At the HSE06 level, N replacing O next to Y replacing Hf in hafnium silicate (I4₁/amd, no. 141) (net charge 0, S = 1 spin state, roughly Cs-symmetric) shows an integrated spin density summed over all Hf sites of -0.02 electrons, an integrated spin density summed over all N sites of 1.69 electrons, an integrated spin density summed over all O sites of 0.32 electrons, an integrated spin density summed over all Si sites of 0.00 electrons and an integrated spin density summed over all Y sites of 0.01 electrons.

According to HSE06, Zr replacing Hf next to an interstitial N atom in baddeleyite-type hafnium oxide (spin-1/2 center with charge +2 and roughly C1 symmetry) has an integrated spin density summed over all Hf sites of 0.02 electrons, an integrated spin density summed over all N sites of 0.68 electrons, an integrated spin density summed over all O sites of 0.31 electrons and an integrated spin density summed over all Zr sites of -0.01 electrons.

According to r2SCAN on HSE06 geometries, Sc replacing Hf in ordered Hf₀.₅Zr₀.₅O₂ (Pc, no. 7) (polar orthorhombic phase, alternating Hf/Zr (001) layers, charge state 0, S = 1/2, approximately C1 symmetry) (remark: a lower, rearranged state exists) has an integrated spin density summed over all Hf sites of -0.01 electrons, an integrated spin density summed over all O sites of 1.04 electrons, an integrated spin density summed over all Sc sites of -0.01 electrons and an integrated spin density summed over all Zr sites of -0.02 electrons.

According to PBEsol on HSE06 geometries, Hf on Si's site next to Sn on Si's site in α-quartz SiO2 (P3221) (charge -1, spin 1/2, about C1 symmetry) (remark: a lower, rearranged state exists) has an integrated spin density summed over all Hf sites of 0.00 electrons, an integrated spin density summed over all O sites of 0.56 electrons, an integrated spin density summed over all Si sites of 0.02 electrons and an integrated spin density summed over all Sn sites of 0.42 electrons.